DFT-r2SCAN run on amorphous gallium zinc oxide with an atomic Ga:Zn ratio of 1:2, Zn atom (bonded to 4 O; 3.92 Å from the defect) at an O vacancy with one H 2.6 Å away (charge -1; as H on metal; the missing O was bonded to 4 Zn; the metals nearest to the vacant site are Zn at 1.5 Å, Zn at 1.6 Å, Zn at 1.8 Å, Zn at 2.1 Å and Zn at 3.5 Å) (remark: not checked against measurements; a learned potential made the glass; metals trap two of the electrons, and in HSE06 such forms are almost never as stable as charge +1; without the cell's charged background, about 0.2 eV higher per unit of positive charge; with the core hole its sign may differ) finished: initial-state contribution to the Zn 1s binding energy shift from the average over Zn atoms in the defect-free film = 0.05 eV, change in the atom's initial-state Zn 1s binding energy on introducing the defect = -0.12 eV
DFT-r2SCAN run on amorphous Ga-Zn oxide (Ga:Zn = 1:5), Zn atom (bonded to 4 O; 2.81 Å from the defect) at interstitial H (charge +1; as a hydroxyl; nearest metals Zn at 2.4 Å, Ga at 2.5 Å, Zn at 2.6 Å, Ga at 2.6 Å and Zn at 2.8 Å) (remark: not checked against measurements; a learned potential made the glass; without the cell's charged background, about 0.2 eV higher per unit of positive charge; with the core hole its sign may differ) finished: initial-state contribution to the Zn 1s binding energy shift from the average over Zn atoms in the defect-free film = -0.27 eV, change in the atom's initial-state Zn 1s binding energy on introducing the defect = 0.10 eV